Computed values

scheelite-type sodium perrhenate, (0 0 1) face, slab thickness = 5.8 Å; optB88-vdW (remark: doubtful: it includes the strain energy of another functional's geometry); surface energy 0.3 J/m2
PbSnSSe (R3m, No. 160), (11-20) face, slab thickness = 12.6 Å; rVV10 (remark: doubtful: it includes the strain energy of another functional's geometry); surface energy 0.4 J/m2
TaMo (Cmmm, No. 65), (1 0 0) face, slab thickness = 11.3 Å; RPBE (remark: doubtful: it includes the strain energy of another functional's geometry); surface energy 3.0 J/m2
BaAg<sub>2</sub>SnSe<sub>4</sub> (I222, No. 23), (0 1 0) face, slab thickness = 7.4 Å; AM05 (remark: doubtful: it includes the strain energy of another functional's geometry); surface energy 0.2 J/m2
NbSiC<sub>2</sub> (P6<sub>3</sub>mc, No. 186), (10-10) face, slab thickness = 8.2 Å; DFT-PBE (remark: doubtful: it includes the strain energy of another functional's geometry); surface energy 1.6 J/m2
SnGeSb<sub>2</sub>Te<sub>5</sub> (Cm, No. 8), (0 1 0) face, slab thickness = 9.3 Å; DFT-r2SCAN; surface energy 0.2 J/m2
CuAl (R-3m, No. 166), (11-20) face, slab thickness = 4.1 Å; EAM (force field); surface energy 1.5 J/m2
Pb<sub>3</sub>CdTe<sub>4</sub> (R-3m, No. 166), (11-20) face, slab thickness = 4.5 Å; MACE-MPA-0 (machine-learned potential); surface energy 0.1 J/m2
IrCoGeSi (P2<sub>1</sub>, No. 4), (1 0 0) face, slab thickness = 4.6 Å; DFT-PBE; surface energy 1.4 J/m2
In<sub>2</sub>AlAsSb<sub>2</sub> (Imm2, No. 44), (0 1 0) face, slab thickness = 13.2 Å; DFT-PBEsol (remark: doubtful: it includes the strain energy of another functional's geometry); surface energy 0.4 J/m2
InGaBi2 (P-4m2), (001) surface, 14.3 Å film; PBE+D3(BJ) (remark: doubtful: it includes the strain energy of another functional's geometry); surface energy 0.5 J/m2
rock salt lithium fluoride, (1 1 0) face, slab thickness = 7.2 Å; PBE+D3(BJ) (remark: doubtful: it includes the strain energy of another functional's geometry); surface energy 1.1 J/m2; vs lab value: LiF (Fm-3m): surface energy 0.34 J/m² (single crystal, solid-vapour)
ZrO2 (P42/nmc), (100) surface, 10.7 Å film; PET-OMat-S+D3(BJ) (machine-learned potential); surface energy 1.4 J/m2; vs lab value: ZrO2 (tetragonal, P42/nmc): mean surface energy 0.9 J/m² (powder, nanostructure, surface enthalpy, nanocrystalline, area from XRD crystallite size, oxide melt solution calorimetry)
titanium monosilicide (Cmmm, No. 65), (1 0 0) face, slab thickness = 14.5 Å; BLYP (remark: doubtful: it includes the strain energy of another functional's geometry); surface energy 0.9 J/m2
Cd<sub>2</sub>Zn<sub>3</sub>S<sub>4</sub>Se (R3m, No. 160), (11-20) face, slab thickness = 7.9 Å; DFT-r2SCAN (remark: doubtful: it includes the strain energy of another functional's geometry); surface energy 0.4 J/m2
LiSbSe<sub>2</sub> (P2<sub>1</sub>/m, No. 11), (0 1 0) face, slab thickness = 8.6 Å; DFT-PBE; surface energy 0.1 J/m2
TiW4 (C2/m), (110) surface, 8.4 Å film; PET-OMat-S (machine-learned potential); surface energy 3.4 J/m2
CoPtNi (P3m1), (11-20) surface, 6.5 Å film; PET-OMat-S (machine-learned potential); surface energy 2.3 J/m2
Sc<sub>2</sub>AlN<sub>3</sub> (Immm, No. 71), (0 0 1) face, slab thickness = 9.2 Å; PET-OMat-S (machine-learned potential); surface energy 2.4 J/m2
niobium diarsenide (I4/mmm, No. 139), (1 1 0) face, slab thickness = 7.2 Å; DFT-r2SCAN (remark: doubtful: it includes the strain energy of another functional's geometry); surface energy 0.7 J/m2
PtSeTe (P3m1, No. 156), (11-20) face, slab thickness = 7.8 Å; DFT (LDA) (remark: doubtful: it includes the strain energy of another functional's geometry); surface energy 1.1 J/m2
Ga<sub>3</sub>AlAs<sub>4</sub> (R3m, No. 160), (11-20) face, slab thickness = 10.0 Å; PET-OMAD-S (machine-learned potential); surface energy 0.7 J/m2
ZrSiC2 (P3m1), (11-20) surface, 4.9 Å film; DFT-PBEsol; surface energy 1.8 J/m2
MnFeGe4 (I422), (100) surface, 11.7 Å film; PET-OMat-S (machine-learned potential); surface energy 1.3 J/m2
Co<sub>2</sub>AgCu (Cm, No. 8), (0 1 0) face, slab thickness = 6.5 Å; vdW-DF-cx (remark: doubtful: it includes the strain energy of another functional's geometry); surface energy 2.2 J/m2
Cu<sub>2</sub>GaAlO<sub>4</sub> (Pnnm, No. 58), (0 0 1) face, slab thickness = 4.4 Å; DFT-PBE (remark: doubtful: it includes the strain energy of another functional's geometry); surface energy 1.1 J/m2
ZrWTi2C4 (R-3m), (11-20) surface, 4.7 Å film; PET-OMat-S (machine-learned potential); surface energy 3.1 J/m2
CoNiGe2 (Pmc21), (010) surface, 17.8 Å film; PET-OMAD-S (machine-learned potential); surface energy 2.1 J/m2
copper (Fm-3m, No. 225), (0 0 1) face, slab thickness = 10.7 Å; DFT-PBEsol; surface energy 1.8 J/m2; vs lab value: Cu (Fm-3m): mean surface energy 1.67 J/m²
m-hafnium oxide, (0 0 1) face, slab thickness = 5.2 Å; DFT-PBE; surface energy 1.2 J/m2
yttrium niobate (P2/c, No. 13), (0 0 1) face, slab thickness = 7.9 Å; DFT-PBE (remark: doubtful: it includes the strain energy of another functional's geometry); surface energy 0.8 J/m2
rutile GeO2 (P42/mnm), (100) surface, 11.2 Å film; revPBE (remark: doubtful: it includes the strain energy of another functional's geometry); surface energy 0.6 J/m2